Calculated properties

crystal & symmetry & system & functional & remark & result \\
\hline
Cd5SrSe6 & C2/m, monoclinic & - & PET-OMat-S+D3(BJ) (machine-learned potential) & - & shear modulus (Hill average) 28.92 GPa; Young's modulus (Hill average) 74.70 GPa; highest zone-centre vibration of the computed cell 183.5 cm⁻¹; Poisson's ratio (Hill average) 0.291; longitudinal speed of sound in a polycrystal 3.886 km/s; transverse speed of sound in a polycrystal 2.108 km/s \\
In4BiSb3 & I4mm & at 1 GPa & DFT-r2SCAN & - & volume 29.4 Å³/atom \\
ZnMgNaBO3Br2 & R3, rhombohedral & - & DFT-PBEsol & - & bulk modulus 34 GPa \\
Cs3RbTlBr5 & P1 & - & DFT-r2SCAN & doubtful & hole mass (harmonic mean over directions) 1.866 m_e \\